Calculated properties

With LDA against the same mixture relaxed again, we obtain for Cs₂Ba₂₅Ti₂O₂₈ (P4mm, No. 99) (compare: mixture) an energy above the competing phase assemblage in the local-density approximation of 23 meV/atom.
Calculations on NaAuIn₃Pb (Cmcm, No. 63) (compare: mixture) with LDA against the same mixture relaxed again yield an energy above the competing phase assemblage in the local-density approximation of 7 meV/atom.
With LDA against the same mixture relaxed again, we obtain for Sc₁₆Ge₁₁Te (P-4, No. 81) (compare: mixture) an energy above the competing phase assemblage in the local-density approximation of 19 meV/atom.
With LDA against the same mixture relaxed again, we obtain for Hf5Si3 (P63/mcm) (compare: mixture) an energy above the competing phase assemblage in the local-density approximation of 35 meV/atom.
Calculations on Ta₃V₄Sn₃C₅ (R3m, No. 160) (compare: mixture) with LDA against the same mixture relaxed again yield an energy above the competing phase assemblage in the local-density approximation of 66 meV/atom.
Calculations on Ti₂C (dititanium carbide) (P-3m1, No. 164) (compare: mixture) with LDA against the same mixture relaxed again yield an energy above the competing phase assemblage in the local-density approximation of 64 meV/atom.
Calculations on Cu₁₃Ta₆Nb₆O₃₆ (C2/m, No. 12) (compare: mixture) with LDA against the same mixture relaxed again yield an energy above the competing phase assemblage in the local-density approximation of 68 meV/atom.
Calculations on ZnHfO₃ (R-3c, No. 167) (compare: mixture) with LDA against the same mixture relaxed again yield an energy above the competing phase assemblage in the local-density approximation of 105 meV/atom.
Calculations on ZnGa2GeAs4 (I-4) (compare: mixture) with LDA against the same mixture relaxed again yield an energy above the competing phase assemblage in the local-density approximation of 7 meV/atom.
Calculations on Y₂Hf₃Te₂ (I4/mmm, No. 139) (compare: mixture) with LDA against the same mixture relaxed again yield an energy above the competing phase assemblage in the local-density approximation of 49 meV/atom.
With LDA against the same mixture relaxed again, we obtain for CaCoSc₂SbI₄ (R3m, No. 160) (compare: mixture) an energy above the competing phase assemblage in the local-density approximation of -29 meV/atom.
Calculations on KLiPt₄Al₈ (R-3m, No. 166) (compare: mixture) with LDA against the same mixture relaxed again yield an energy above the competing phase assemblage in the local-density approximation of 49 meV/atom.
With LDA against the same mixture relaxed again, we obtain for Pt₃Sn₂ (Cmcm, No. 63) (compare: mixture) an energy above the competing phase assemblage in the local-density approximation of 39 meV/atom.
With LDA against the same mixture relaxed again, we obtain for Sc₉V₆C₁₄ (C2/m, No. 12) (compare: mixture) an energy above the competing phase assemblage in the local-density approximation of 15 meV/atom.
With LDA against the same mixture relaxed again, we obtain for Y₅Cu₄Sb₃ (P-3m1, No. 164) (compare: mixture) an energy above the competing phase assemblage in the local-density approximation of 57 meV/atom.
Calculations on Ti₂TaMo₃Ru (Pnma, No. 62) (compare: mixture) with LDA against the same mixture relaxed again yield an energy above the competing phase assemblage in the local-density approximation of 45 meV/atom.
Calculations on La5Ge3 (P63/mcm) (compare: mixture) with LDA against the same mixture relaxed again yield an energy above the competing phase assemblage in the local-density approximation of 41 meV/atom.
With LDA against the same mixture relaxed again, we obtain for BaAu5 (P6/mmm) (compare: mixture) an energy above the competing phase assemblage in the local-density approximation of -63 meV/atom.
With LDA against the same mixture relaxed again, we obtain for Pd₁₅CuBeBi₇ (P1, No. 1) (compare: mixture) an energy above the competing phase assemblage in the local-density approximation of 73 meV/atom.
Calculations on Lu₁₅MgTi₇SbO₄₀ (P1, No. 1) (compare: mixture) with LDA against the same mixture relaxed again yield an energy above the competing phase assemblage in the local-density approximation of 80 meV/atom.
With LDA against the same mixture relaxed again, we obtain for Ta₂Au₆Al (C2/m, No. 12) (compare: mixture) an energy above the competing phase assemblage in the local-density approximation of -6 meV/atom.
With LDA against the same mixture relaxed again, we obtain for V48Ga15BC16 (Pmm2) (compare: mixture) an energy above the competing phase assemblage in the local-density approximation of -2 meV/atom.
Calculations on CaY₂Al₆ (I4₁/amd, No. 141) (compare: mixture) with LDA against the same mixture relaxed again yield an energy above the competing phase assemblage in the local-density approximation of 10 meV/atom.